Calculated properties

Crystal & System & Theory & Count of tail torsion angles in the gauche state [per cell] & Average number of bonds between adsorbate and surface, N$_b$ [per molecule] & avg. bond length, adsorbate N to substrate La [Å] \\
\hline
clean hexagonal La$_2$O$_3$(0001) & ordered monolayer of the amine C12H27N (R-NH2 → RNH2*, R = dodecyl), molecular coverage 3.74 nm⁻², 2 per periodic cell & rev-vdW-DF2 & 0 & 1 & 2.74 \\